DFT results

bare monoclinic ZrO2(-111), surface Zr atom (bonded to 5 O, and to F of the adsorbate; 1.0 Å below the adsorbate-free surface's top heavy atom) beside reacted NF3 (split into NO (with O from the slab, with no bond to the surface) and 3 × F (on Zr)), coverage 0.75 per nm²
functional: r2SCAN ΔSCF on r2SCAN+rVV10 geometries
remark: its lab check passed, but had no case like this; its calibration, in a metal, may not carry over; other products may be lower; less sure for a transition metal in a compound
E_B(Zr 3d5/2) (adsorbate-free surface E_vac = 0, calibrated to one experimental line): 187.12 eV